Calculated properties

1. sulvanite Cu3NbSe4 (space group P-43m), temperature: 300: PET-OMAD highest principal lattice thermal conductivity at 300 K from the Peierls–Boltzmann equation with a machine-learned force field 5.22 W/(m K), κ<sub>L</sub> along the lowest-κ direction at 300 K (MLIP, BTE) 5.22 W/(m K), lattice thermal conductivity anisotropy ratio κ<sub>max</sub>/κ<sub>min</sub> at 300 K (BTE, machine-learned potential) 1.00, average isotopically pure lattice thermal conductivity at 300 K (BTE, machine-learning potential) 5.28 W/(m K), average phonon linewidth as a percentage of frequency at 300 K from a BTE calculation with a machine learning potential (MLP) 1.9 %, phonon mean free path at 50% cumulative lattice thermal conductivity at 300 K (BTE, machine-learning potential) 91.0 nm